| Compound | Symmetry | Case | Method | Remark | Equilibrium activation energy for diffusion by the Ta vacancy mechanism, relative to its most stable site (Ta-rich limit) [eV] | Equilibrium activation energy Q for diffusion via Ta vacancies in the N-rich limit, measured from its lowest-energy site [eV] |
|---|---|---|---|---|---|---|
| Ta2N | P-31m | dissolved Y, rich limits set by the pure elements or spontaneous vacancies, ignoring other compounds | optB86b-vdW on r²SCAN geometries | the same calculation in r2SCAN missed its lab check | 6.15 | 4.60 |